Within r²SCAN+rVV10, silicon-doped HfO2, monoclinic P21/c polymorph, 6.25% cation-site doping (epitaxially strained to the (001) plane of the polar phase at -2% biaxial strain, in its own lowest-energy orientation, single Hf30Si2O64 SQS) is found to have a mean net Bader charge of Si of 3.29 e, a mean net Bader charge of Hf of 2.71 e and a mean net Bader charge of O of -1.38 e.
Within rev-vdW-DF2//r²SCAN+rVV10, the reaction Mo(MeCp)(CO)2(NO) → O* + C8H7MoNO2* (Mo(MeCp)(CO)2(NO) = dicarbonyl(methylcyclopentadienyl)(nitrosyl)molybdenum) on bare Mo(110) (1.12 nm² cell) (remark: r2SCAN+rVV10 missed its lab check on barriers; the adsorbed molecule has a nearly broken bond) is found to have an E_TS − E_IS, with the adsorbed state as initial state (IS) of 0.00 eV.
one N atom replacing one O atom in amorphous In-Zn oxide (In:Zn atomic ratio 1:2) (averaged over sites) was studied in HSE06 (relaxed in HSE06) (remark: a learned potential made the glass; not checked against measurements, and a related check on crystals missed), where its correlation energy U equals -0.22 eV.
Within r²SCAN+rVV10, a polar tetragonal (P4mm) BaTiO3(001) slab between the (001) faces of two short-circuited palladium electrodes (17 cation planes thick, ending in TiO2, fcc Pd strained to fit the film, abrupt single-domain model, planes counted from the interface that the polarization points away from) (remark: not checked against measurements) is found to have an average cation Bader charge in cation layer 13 of 2.30 e, an average cation Bader charge in cation layer 14 of 1.56 e, an average cation Bader charge in cation layer 15 of 2.29 e, an average cation Bader charge in cation layer 16 of 1.56 e and an average cation Bader charge in cation layer 17 of 2.12 e.
Within r²SCAN on HSE06 geometries, the Al_Ga–Va_Ga center in β-gallium oxide [C2/m] (charge -1, spin 1, on the Ga site with 4 O at a mean 1.84 Å and the Ga site with 4 O at a mean 1.84 Å, about C2h symmetry, nucleus: Ga with 6 O at 1.92 to 2.09 Å, 1.97 Å from the atom with the most spin, mean of 4 alike) (remark: the isotropic part lacks core polarization; in a test radical the isotropic part was over 25% off the all-electron value) is found to have a Fermi contact term for ⁶⁹Ga of -46.0 MHz and a b(⁶⁹Ga) (axial hf term, A∥ = a + 2b) of -0.23 MHz.
V_Si at the 90° Shockley partial dislocation line in Si (silicon) [Fd-3m] (Burgers vector 1/6⟨112⟩, line along ⟨110⟩, glide plane (111), core structure: glide set, with the double-period reconstruction, one defect per 15.4 Å of line) was studied in r²SCAN, where its bulk defect relaxation volume (q = 0) equals -21.2 Å^3.
Within ωB97M-V//r²SCAN+rVV10, the reaction C2H5* → H* + C2H4(g) (β-hydride elimination; the group's β H atom goes to the Si atom that bore the alkyl) at two neighbouring top atoms (Si-C2H5 and Si-H) on otherwise hydrogen-covered 4H-SiC(0001) (surface supercell of 0.98 nm²) (remark: not checked against measurements) is found to have a forward activation energy of 3.96 eV and an E_a,rev (from adsorbed products) of 2.67 eV.
Within DD-PBE0 on HSE06 geometries, interstitial H in α-quartz SiO2 [P3221] (charge 0, spin 1/2, about C2 symmetry, nucleus: O with 2 Si at 1.61 Å, 2.72 Å from the atom with the most spin, mean of 2 alike) (remark: this charge is never the stable one) is found to have an isotropic hyperfine parameter a for ¹⁷O of -1.68 MHz, a ¹⁷O dipolar hyperfine coupling T (A∥ = a_iso + 2T) of -1.81 MHz, an e²qQ/h for ¹⁷O of -5.57 MHz and a N↑ − N↓ in the atom's Voronoi cell of 0.008 electrons.
Within LAK, F_O in orthorhombic Hf0.5Zr0.5O2 between TiN(111) electrodes with 5.6 extra O per nm² (interface 2, 1.3 Å from the electrode's outermost plane, site bonded to 3 Ti and 1 Zr, 6.3×10¹³ /cm²) (remark: one site in one model; not checked against measurements) is found to have a defect formation energy, E_F set by the metal electrode, μ from the total energies of the F2 and O2 molecules of 0.99 eV.
(CH3)3CNH2 on Co(0001) was studied in optB88-vdW//rev-vdW-DF2 (remark: the same calculation in rev-vdW-DF2 missed its lab check on binding energies), where its harmonic-oscillator adsorption free energy at 10 Pa, 200 °C equals 0.10 eV, its harmonic-oscillator adsorption free energy at 10 Pa, 300 °C equals 0.36 eV and its harmonic-oscillator adsorption free energy at 10 Pa, 400 °C equals 0.62 eV.
Within transition-state theory on r²SCAN+rVV10 with PBEsol's prefactor, a single Mo adatom on Ru(0001) with Zn in a quarter of its top layer (remark: not checked against measurements; the slab's magnetism may be an artefact; the added element's arrangement is assumed) is found to have a jump rate per path along the easiest diffusion direction at 25 °C of 6.4e-16 s⁻¹, a jump rate per path along the easiest diffusion direction at 100 °C of 2.4e-10 s⁻¹, a jump rate per path along the easiest diffusion direction at 250 °C of 0.00053 s⁻¹ and a jump rate per path along the easiest diffusion direction at 400 °C of 1.7 s⁻¹.
Within ωB97X-D3(BJ), the product complex of the gas-phase protolysis Ir(EtCp)(chd) + HI → Ir(chd)I + EtCpH (singlet; EtCpH: 1-ethylcyclopentadiene, chd: 1,3-cyclohexadiene) is found to have an Ir–C distance (bond broken in the reaction) of 2.14 Å, a Mayer bond order of the Ir–C bond broken in the reaction of 2.13, a H–I distance (bond broken in the reaction) of 2.76 Å, a Mayer bond order of the H–I bond broken in the reaction of 0.00, an Ir–I distance (bond formed in the reaction) of 2.66 Å and a Mayer bond order (MBO) of the Ir–I bond created during the reaction of 0.77.
Within HSE06 + Boltzmann transport with a constant mean free path, Se3Ta2 [P2_1/m] (r2SCAN cell and atomic positions, with c > a > b) (remark: not checked against measurements) is found to have a transverse orbital magnetoresistance Δρ/ρ at Bλ = 100 T nm (averaged over three axes) of 3.5 %, a transverse orbital magnetoresistance Δρ/ρ at Bλ = 1000 T nm (averaged over three axes) of 90 %, a longitudinal Lorentz-force magnetoresistance Δρ/ρ_0 (three-axis mean, B × mean free path = 100 T nm) of 1.9 % and a longitudinal Lorentz-force magnetoresistance Δρ/ρ_0 (three-axis mean, B × mean free path = 1000 T nm) of 35 %.
Mo(CO)6 adsorbed on TiN(111) surface with 1 ML of F at the lattice positions of the next N layer (supercell area of 0.93 nm²) was studied in r²SCAN+rVV10, where its closest O···F contact, O of the molecule to F of the surface equals 2.90 Å and its Bader charge of the adsorbate equals 0.01 e.
Within RPBE + transition-state theory with r²SCAN vibrations, the Ti adatom on Al-terminated Cmmm Al2Ti(001) (ideal cleavage, energetically preferred termination, b > a) (remark: the same calculation in r2SCAN missed its lab check on pure metals' adatoms; its lowest form is Ti on Al's site plus Al adatom; uses lower magnetic states in which it wasn't relaxed; this ideal face wouldn't be stable in equilibrium) is found to have a log₁₀(D_⊥ / cm² s⁻¹) of the defect at 300 °C, perpendicular to [100] of -15.6, a log10(δD_s / cm³ s⁻¹) at 100 °C across [100], stoichiometric crystal of -41.3, a log10(δD_s / cm³ s⁻¹) at 300 °C across [100], stoichiometric crystal of -29.9 and a log10(δD_s / cm³ s⁻¹) at 400 °C across [100], stoichiometric crystal of -26.7.
the carbon-depositing step CNH* → NH* + C* on mixed cobalt/silicon-terminated CoSi2(110) was studied in harmonic transition-state theory on RPBE//rev-vdW-DF2, where its log10 of the forward rate constant in s⁻¹ at 200 °C equals -4.4, its log10 of the forward rate constant in s⁻¹ at 300 °C equals -1.8, its log10 of the forward rate constant in s⁻¹ at 400 °C equals 0.1 and its log10(k_rev/s⁻¹) at 300 °C, per site at unit coverages equals -1.7.